Calculated properties

Al4MgZnO8 in F-43m was studied in rigid-ion Morse (force field), where its S-wave velocity of the polycrystalline material equals 4.502 km s⁻¹ and its Debye temperature Θ_D from the average sound velocity equals 713.2 K.